First-principles data

Task: estimate the LAK on r²SCAN geometries result for a Zn atom (neighbours O at 1.87, 1.89 and 1.90 Å; nearest metal In at 2.99 Å; 2.36 Å from the defect) at an O vacancy holding one H (charge 0; as H on metal; the missing O was bonded to 2 In and 1 Zn; nearest metals In at 1.9 Å, In at 2.2 Å, Zn at 2.4 Å, Ga at 3.4 Å and Ga at 3.6 Å) in amorphous InGaZnO4 (remark: a learned potential made the glass; it may ionize in a larger cell; this form is never the stable one in HSE06).
Answer: s-channel spin population in the atom's projector augmented-wave sphere 0.011 electrons, p-orbital spin population in the atom's PAW sphere 0.019 electrons and spin-up minus spin-down d occupation in the atom's PAW sphere 0.014 electrons